First-principles data

BiGa2RuO8 [Cmmm] by r²SCAN -> ΔE_hull 61 meV atom⁻¹, cohesive energy E_c 4.49 eV per atom, D_calc 7.26 g/cm^3, SOC-corrected formation energy -1.369 eV per atom
hexagonal CaPd3Cu2 intermetallic [P6/mmm] by r²SCAN -> bare plasma frequency ω_pl 4.43 eV, Fermi-surface rms average of v_F 6.04 ×10⁵ m/s, ρ·λ 15.9 ×10⁻¹⁶ Ω m², minimum plasma frequency 4.20 eV, plasma frequency along the direction where it is highest 4.86 eV, ρλ along the most favorable axis 15.8 ×10⁻¹⁶ Ω m²